compound & method & remark & result \\
\hline
amorphous Si₃₉C₂₅N₃₆ (at.%, density 3.017 g/cm³) & r2SCAN+rVV10 & a learned potential made the glass & harmonic specific heat at 500 K 0.998 J/(g K); harmonic specific heat at 600 K 1.07 J/(g K) \\
amorphous (Al₂O₃)₀.₇₅(Y₂O₃)₀.₂₅ & r2SCAN+rVV10 & a learned potential made the glass & harmonic specific heat at 100 K 0.208 J/(g K); harmonic specific heat at 150 K 0.349 J/(g K); harmonic specific heat at 200 K 0.468 J/(g K); harmonic specific heat at 250 K 0.564 J/(g K); harmonic specific heat at room temperature 0.639 J/(g K); harmonic specific heat at 400 K 0.739 J/(g K) \\